1. α-cristobalite SiO2(101) with 4.9 single silanols per nm², band of the O-H stretch of hydrogen-bonded OH bonded to Si (one mode per cell) at the reacting site after the step O-HfCl3* + MeOH → O-HfCl2(OMe)* + HCl (earlier: HfCl4 binds at O-H and loses Cl as HCl), 1.6 nm² cell: r2SCAN+rVV10 (remark: such values missed their lab check in r2SCAN+rVV10; the product may have lower forms; rough for a hydrogen-bonded group) fundamental frequency in the Morse oscillator model 3165 cm^-1